Calculated properties

| Compound | Space group | Case | Functional | Result |
|---|---|---|---|---|
| RhVO$_{4}$ (rhodium vanadium oxide) | P2$_{1}$2$_{1}$2, #18 | spin polarization neglected | r2SCAN+U | density 6.06 g/cm^3 |
| Ba3LaZr2Ti2N8 | Cm | - | r2SCAN+rVV10 | absolute reflectance anisotropy between polarizations at 1550 nm 74 points |
| Ra6Pt2TlBi | Pmc21 | - | r2SCAN+rVV10 | E$_{f}$ -0.7 eV per atom |
| CaNiH$_{3}$ (calcium nickel hydride) | Pm$\bar{3}$m, #221 | - | r2SCAN meta-GGA | E$_{f}$ -0.5 eV per atom |
| GeOsS | Pmn2$_{1}$, #31 | - | r2SCAN+rVV10 | bulk modulus K 176 GPa |
| rhombohedral perovskite HgTiO$_{3}$ | R$\bar{3}$c, #167 | - | r2SCAN+rVV10 | G 89 GPa; Young's modulus 233 GPa |
| TiTa2O4N2 | P-1 | - | r2SCANh | calculated band gap E$_{g}$ 3.2 eV |
| RhO2 | P42/mnm | - | r2SCAN meta-GGA | G 90 GPa; Young's modulus 243 GPa |